First-principles data

RPBE gives the (001) surface of EuRh2As2 in I4/mmm an adsorption energy of H by RPBE of -0.22 eV.
RPBE predicts that the (001) NbSiAs surface in P4/nmm has an adsorption energy of H by RPBE of 0.24 eV, an adsorption energy of CH3 by RPBE of 0.83 eV and an adsorption energy of H less that of CH3 by RPBE of -0.59 eV.
RPBE predicts that the (0001) UCoSn surface in P-62m has an adsorption energy of H by RPBE of -0.85 eV, an adsorption energy of CO by RPBE of -2.84 eV and an adsorption energy of H less that of CO by RPBE of 1.99 eV.
RPBE predicts that the (001) AlMo6S8 surface in P1 has an adsorption energy of H by RPBE of -0.53 eV.
RPBE gives the (011) MnP-type iron arsenide surface in Pnma an adsorption energy of H by RPBE of 0.09 eV, an adsorption energy of O by RPBE of 0.76 eV and an adsorption energy of H less that of O by RPBE of -0.67 eV.
RPBE predicts that the (010) surface of Pr3Pt2P in Cmmm has an adsorption energy of H by RPBE of -0.34 eV, an adsorption energy of CH3 by RPBE of 0.77 eV and an adsorption energy of H less that of CH3 by RPBE of -1.11 eV.
RPBE predicts that the (103) surface of HfNi2Si2 in I4/mmm has an adsorption energy of H by RPBE of -0.07 eV.
RPBE predicts that the (021) Hf3WC4 surface in Cmmm has an adsorption energy of H by RPBE of 0.11 eV, an adsorption energy of N by RPBE of 0.01 eV and an adsorption energy of H less that of N by RPBE of 0.09 eV.
RPBE predicts that the (11-20) Ni2Pd2Bi3Sb surface in P-6m2 has an adsorption energy of H by RPBE of -0.15 eV, an adsorption energy of O by RPBE of 0.83 eV and an adsorption energy of H less that of O by RPBE of -0.99 eV.
RPBE predicts that the (001) YFeCoGe2 surface in I-4m2 has an adsorption energy of H by RPBE of -0.26 eV, an adsorption energy of N by RPBE of -0.34 eV and an adsorption energy of H less that of N by RPBE of 0.08 eV.
RPBE gives the (101) NpRh2Ge2 surface in I4/mmm an adsorption energy of H by RPBE of -0.47 eV, an adsorption energy of CO by RPBE of -1.49 eV and an adsorption energy of H less that of CO by RPBE of 1.01 eV.
RPBE gives the (102) ThCuAs2 surface in P4/nmm an adsorption energy of H by RPBE of -0.91 eV, an adsorption energy of N by RPBE of -1.78 eV and an adsorption energy of H less that of N by RPBE of 0.87 eV.
RPBE gives the (011) CrFeP2 surface in Pmn21 an adsorption energy of H by RPBE of -0.28 eV.
RPBE gives the (10-14) TiNbC2 surface in R-3m an adsorption energy of H by RPBE of 0.11 eV, an adsorption energy of OH by RPBE of 0.06 eV and an adsorption energy of H less that of OH by RPBE of 0.05 eV.
RPBE predicts that the (101) L10 PdHg surface has an adsorption energy of H by RPBE of 0.06 eV, an adsorption energy of CO by RPBE of -0.69 eV and an adsorption energy of H less that of CO by RPBE of 0.74 eV.
RPBE predicts that the (121) Tb3Cu4Si4 surface in Immm has an adsorption energy of H by RPBE of -0.34 eV, an adsorption energy of CH3 by RPBE of 0.45 eV and an adsorption energy of H less that of CH3 by RPBE of -0.79 eV.
RPBE predicts that the (011) MnP-type iron monophosphide surface has an adsorption energy of H by RPBE of -0.15 eV, an adsorption energy of O by RPBE of 0.37 eV and an adsorption energy of H less that of O by RPBE of -0.52 eV.
RPBE predicts that the (11-21) Th3RhIr2Sn3 surface in P-62m has an adsorption energy of H by RPBE of -0.47 eV.
RPBE gives the (001) FePdSb surface in P4/nmm an adsorption energy of H by RPBE of 0.55 eV, an adsorption energy of CO by RPBE of -0.54 eV and an adsorption energy of H less that of CO by RPBE of 1.09 eV.
RPBE predicts that the (0001) ThUAl6 surface in P-6m2 has an adsorption energy of H by RPBE of -0.33 eV.
RPBE predicts that the (001) La2Pt2InPbGe2 surface in Immm has an adsorption energy of H by RPBE of -0.06 eV, an adsorption energy of CH3 by RPBE of 0.84 eV and an adsorption energy of H less that of CH3 by RPBE of -0.90 eV.
RPBE gives the (301) PtCu8 surface in I4/mmm an adsorption energy of H by RPBE of -0.25 eV, an adsorption energy of CH3 by RPBE of 0.88 eV and an adsorption energy of H less that of CH3 by RPBE of -1.12 eV.
RPBE gives the (111) TmCu4Ag surface in F-43m an adsorption energy of H by RPBE of -0.36 eV, an adsorption energy of CH3 by RPBE of 0.60 eV and an adsorption energy of H less that of CH3 by RPBE of -0.96 eV.
RPBE gives the (010) palladium diphosphide surface in C2/c an adsorption energy of H by RPBE of -0.33 eV, an adsorption energy of S by RPBE of -0.29 eV and an adsorption energy of H less that of S by RPBE of -0.04 eV.
RPBE gives the (0001) Hf4Ga2C3 surface in R-3m an adsorption energy of H by RPBE of -0.09 eV, an adsorption energy of N by RPBE of -0.25 eV and an adsorption energy of H less that of N by RPBE of 0.16 eV.
RPBE gives the (100) surface of Nb6VS8 in P2/m an adsorption energy of H by RPBE of -0.47 eV.
RPBE predicts that the (10-10) NiAs-type nickel antimonide surface has an adsorption energy of H by RPBE of -0.09 eV, an adsorption energy of CH3 by RPBE of 1.12 eV and an adsorption energy of H less that of CH3 by RPBE of -1.21 eV.
RPBE predicts that the (001) CeFeGe3 surface in I4mm has an adsorption energy of H by RPBE of -0.15 eV.
RPBE predicts that the (110) surface of Heusler Co2FeGe in Fm-3m has an adsorption energy of H by RPBE of -0.56 eV, an adsorption energy of N by RPBE of -0.18 eV and an adsorption energy of H less that of N by RPBE of -0.37 eV.
RPBE gives the (001) Ti2CuCd surface in P4/nmm an adsorption energy of H by RPBE of 0.49 eV, an adsorption energy of CH3 by RPBE of 1.21 eV and an adsorption energy of H less that of CH3 by RPBE of -0.72 eV.
RPBE predicts that the (10-11) BaIr3B2 surface in P6/mmm has an adsorption energy of H by RPBE of -0.65 eV.
RPBE predicts that the (0001) ThUGaAl3 surface in R3m has an adsorption energy of H by RPBE of -0.37 eV.